Within transition-state theory on rev-vdW-DF2//r2SCAN+rVV10 (no better than guessing on published processes), the initial uptake of MoOF4 after the inhibitor aniline (100 Pa; a layer with a one-molecule gap in each cell wherever it stays) on bare W(110) versus amorphous Si3N4 with 4.3 NH2 and 4.3 NH per nm² (precursor at 10 Pa) (remark: this method missed its lab check on sticking probabilities; first steps on ideal surfaces, not a film's selectivity; one patch of a glass that a learned potential made; the slab has a lower form; this approach missed its lab check on selectivity; uptake on W(110) may be too high) is found to have a log10 of the uptake selectivity for W(110) over Si<sub>3</sub>N<sub>4</sub> (ratio of rates) at 250 °C of 0.0, a log10 of the uptake selectivity for W(110) over Si<sub>3</sub>N<sub>4</sub> (ratio of rates) at 400 °C of 0.1 and a log10 of the uptake selectivity for W(110) over Si<sub>3</sub>N<sub>4</sub> (ratio of rates) at 550 °C of 0.2.